Calculated properties

GGA-PBEsol predicts that Pd substituting for Cu (site 1 of 2) in Cu3AsS4 (I-42m) (1 in 15) has a density of states within about 0.4 eV of the Fermi level of 0.321 states/eV per atom. GGA-PBEsol predicts that Pd substituting for Rh in Rh2CuSi (Fm-3m) (1 in 16) has a density of states within about 0.4 eV of the Fermi level of 0.400 states/eV per atom. HSE predicts that a neutral H interstitial in Pd2InF8 (C2/m) (33-atom cell) (remark: doubtful: the average over energy may be far from the value at the Fermi level itself, and can even change the other way) has a density of states within about 0.4 eV of the Fermi level of 0.109 states/eV per atom. r²SCAN gives a neutral Au antisite on the Ga site (Au_Ga) (4-fold site) in Ca2MgAu4Ga3 (P-4m2) (cell size N_atoms = 30) a density of states within about 0.4 eV of the Fermi level of 0.410 states/eV per atom. GGA-PBEsol predicts that La incorporated on the Sr sublattice (La_Sr) (4-fold site) in Sr5Ge3 (I4/mcm) (doped with 10% lanthanum) (remark: doubtful: the average over energy may be far from the value at the Fermi level itself, and can even change the other way) has a density of states within about 0.4 eV of the Fermi level of 0.420 states/eV per atom. LDA predicts that Sb substituting for Ni (site 2 of 2) in CaNi4O8 (R-3m) (1 in 8) has a density of states within about 0.4 eV of the Fermi level of 0.552 states/eV per atom, a spin polarisation near the Fermi level of 38.37 %, a net spin moment of the cell of 4.733 μB and a largest spin moment on one atom of 1.345 μB. MS1 predicts that U3Fe2PtGa3 (P3) (remark: doubtful) has a density of states within about 0.4 eV of the Fermi level of 1.396 states/eV per atom, a spin polarisation near the Fermi level of 50.30 % and a largest spin moment on one atom of 1.603 μB. r²SCAN gives vanadium incorporated on the Nb sublattice (site 1 of 2) in TaNb2WCo12 (P3m1) (site fraction 1/6) a density of states within about 0.4 eV of the Fermi level of 0.840 states/eV per atom. GAM predicts that a neutral Ge vacancy (site 2 of 7) in Sn5Si2Ge7 (R3m) (42-atom cell) (remark: doubtful: a label or description may not fit the structure that was computed) has a density of states within about 0.4 eV of the Fermi level of 0.199 states/eV per atom. GGA-PBEsol predicts that Pt2AuZn (P4/mmm) has a density of states within about 0.4 eV of the Fermi level of 0.431 states/eV per atom. GGA-PBEsol gives Cu2GeS3 (Imm2) a density of states within about 0.4 eV of the Fermi level of 0.141 states/eV per atom. GGA-PBEsol predicts that La4PdPSe2 (P2/m) has a density of states within about 0.4 eV of the Fermi level of 0.651 states/eV per atom, a shear modulus (Hill average) of 31.33 GPa, a Young's modulus (Hill average) of 82.31 GPa, a highest zone-centre vibration of the computed cell of 251.6 cm⁻¹, a Poisson's ratio (Hill average) of 0.314 and a longitudinal speed of sound in a polycrystal of 4.209 km/s. GGA-PBEsol predicts that a neutral Sn vacancy (V_Sn) (site 3 of 3) in Ba2AgZn3Sn4 (P-4m2) (cell size N_atoms = 30) has a density of states within about 0.4 eV of the Fermi level of 0.390 states/eV per atom. HSE predicts that F substituting for O in Zr5Pb3O (P63/mcm) (1 in 4) has a density of states within about 0.4 eV of the Fermi level of 0.417 states/eV per atom. SCAN predicts that CaMgAl4 (F-43m) has a density of states within about 0.4 eV of the Fermi level of 0.511 states/eV per atom. TM gives Ti8TaWCo6 (I4/mmm) a density of states within about 0.4 eV of the Fermi level of 1.105 states/eV per atom. r2SCAN-L gives Zn8AlGa (C2/m) a density of states within about 0.4 eV of the Fermi level of 0.293 states/eV per atom. GGA-PBEsol predicts that a neutral B vacancy in Co3BSn (Pm-3m) (35-atom cell) has a density of states within about 0.4 eV of the Fermi level of 0.833 states/eV per atom, a spin polarisation near the Fermi level of -9.11 %, a net spin moment of the cell of 3.551 μB and a largest spin moment on one atom of 0.512 μB. HISS+SOC predicts that a neutral Nb self-interstitial (Nb_i) in Ta4Nb2C3 (P31m) (cell size N_atoms = 27) has a density of states within about 0.4 eV of the Fermi level of 0.278 states/eV per atom. SCAN+rVV10 gives Hf incorporated on the Y sublattice (Hf_Y) (next to 2 C and 1 N) in Y8C3N (R-3m) (doped with 3.12% hafnium) a density of states within about 0.4 eV of the Fermi level of 0.696 states/eV per atom. OFR2 predicts that Ni6InSn (P-6m2) has a density of states within about 0.4 eV of the Fermi level of 1.113 states/eV per atom. rev-vdW-DF2 predicts that TaNbS4 (C2/m) has a density of states within about 0.4 eV of the Fermi level of 0.668 states/eV per atom and an energy of mixing from TaS2 and NbS2 in the P63/mmc structure of -1.898 meV/atom. r²SCAN gives Si3C2Ge (P1) a density of states within about 0.4 eV of the Fermi level of 0.110 states/eV per atom. r²SCAN gives FeIr3Ag2Rh10 (P4mm) (middle pair) a density of states within about 0.4 eV of the Fermi level of 1.176 states/eV per atom, a spin polarisation near the Fermi level of -5.98 %, a largest spin moment on one atom of 3.432 μB and an interaction energy of the pair (negative for attraction) of 0.399 eV.